Simulation summary

We ran r2SCAN on Li8SrPt [#148] and found that its formation energy is -0.11 eV per atom.
When LuScPt2 [#225] is calculated with PBEsol, the formation energy is -1.19 eV per atom.
We ran r2SCAN on Na4BaBi2 [R-3m] and found that its formation energy is -0.70 eV per atom.
When PrPd5Cu2 [I4/mmm] is calculated with PBEsol, the formation energy is -0.40 eV per atom.
When Ag2Sb4Te3 [#164] is calculated with r2SCAN, the formation energy is 0.01 eV per atom.
When KAlS2 [#166] is calculated with r2SCAN, the formation energy is -1.36 eV per atom.
We ran r2SCAN+rVV10 on InO(OH) [#31] and found that its formation energy is -1.63 eV per atom.
When NiO2 [R-3m] is calculated with r2SCAN+rVV10, the formation energy is -0.93 eV per atom.
When Li2MnF5 [#15] is calculated with r2SCAN+U, the formation energy is -3.00 eV per atom.
Experiment gives ZnSeO3 (phase not stated) a formation enthalpy of -155.9 kcal/mol (298 K). We ran HSE06 on ZnSeO3 [#62] and found that its formation energy is -1.05 eV per atom.
When HfMo8Ga [#2] (NM calculation) is calculated with r2SCAN, the formation energy is -0.04 eV per atom.
When Ba2CuInH4 [#38] is calculated with r2SCAN, the formation energy is -0.40 eV per atom.
When In2ZrS4Cl2 [#12] is calculated with r2SCAN+rVV10, the formation energy is -1.25 eV per atom.
We ran r2SCAN on Ba4MgCd3 [#229] and found that its formation energy is -0.27 eV per atom.
When Na2ScIO6 [#148] is calculated with r2SCAN, the formation energy is -1.81 eV per atom.
When CaDyS2 [#227] is calculated with r2SCAN, the formation energy is -2.35 eV per atom.
When Sr2BiSbO6 [#14] is calculated with r2SCAN, the formation energy is -2.24 eV per atom.
We ran rev-vdW-DF2 on GeIBr [#59] and found that its formation energy is -0.42 eV per atom.
We ran r2SCAN on HoCu3Cl6 [#157] and found that its formation energy is -1.37 eV per atom.
We ran r2SCAN+rVV10 on Mg2ZnBN3 [#187] and found that its formation energy is -0.89 eV per atom.
When InPb3 [Pm-3m] is calculated with r2SCAN, the formation energy is 0.01 eV per atom.
We ran PBE on LiCuBe [#74] and found that its formation energy is -0.03 eV per atom.
We ran r2SCAN on SrCu2P2 [#139] and found that its formation energy is -0.64 eV per atom.
We ran r2SCAN+rVV10 on BaAu4Sb2 [#166] and found that its formation energy is -0.38 eV per atom.